Computed values

At the DD-PBE0 on HSE06 geometries level, the Ag–Li complex (Ag(Zn)–Li(Zn)) in wurtzite ZnO (charge -1, spin 1/2, about Cs symmetry, nucleus: Zn with 4 O at 1.94 to 1.99 Å, 3.0 Å from the atom with the most spin, mean of 2 alike) shows a ⁶⁷Zn quadrupolar coupling constant C_Q of -9.27 MHz and an atomic spin population (Voronoi partitioning) of 0.004 electrons. At the DD-PBE0 on HSE06 geometries level, the W–Zn complex (W(In)–Zn(Ga)) in InGaZnO₄ (P2/m) (Ga and Zn ordered in rows, charge +1, spin 1/2, on the In site with 6 O at a mean 2.19 Å, about C1 symmetry, nucleus: Zn with 5 O at 1.96 to 2.25 Å, part of the defect, 3.68 Å from the atom with the most spin) shows a ⁶⁷Zn quadrupolar coupling constant C_Q of 20.0 MHz and an atomic spin population (Voronoi partitioning) of 0.000 electrons. At the r²SCAN on HSE06 geometries level, the Zn–Zn complex (Zn(Sn)–Zn(Sn)) in rutile SnO₂ (charge -3, spin 1/2, about Cs symmetry, nucleus: Zn with 6 O at 2.01 to 2.15 Å, part of the defect, 2.15 Å from the atom with the most spin) shows a ⁶⁷Zn quadrupolar coupling constant C_Q of 8.72 MHz and an atomic spin population (Voronoi partitioning) of 0.000 electrons. According to PBEsol on HSE06 geometries, a Zn interstitial in zincblende SiGe (an ordered alloy, charge +1, spin 1/2, about Td symmetry, nucleus: Zn with 4 Si at 2.50 Å and 6 Ge at 2.83 Å, part of the defect and with the most spin) (remark: another electronic state than HSE06's; not a gapped ground state in this method) has a ⁶⁷Zn quadrupolar coupling constant C_Q of 0.00 MHz and an atomic spin population (Voronoi partitioning) of 0.001 electrons.